Task: estimate the r2SCAN+rVV10 result for a single In adatom on Al(100).
Answer: nearest Al neighbor distance at the minimum-energy binding site 2.97 Å, perpendicular height over the clean surface's highest atom, in the most favorable site 2.19 Å and magnitude of the adatom's Hirshfeld magnetic moment (spin only) at the lowest-energy site 0.00 μ_B